Calculated properties

Crystal	Symmetry	Functional	net spin moment [μB per atom]
Sr2PdGe3	Fmmm	r2SCAN meta-GGA	0.00
Hf3AlB8 (hafnium aluminum boride)	P6/mmm, #191	DFT-LDA	0.00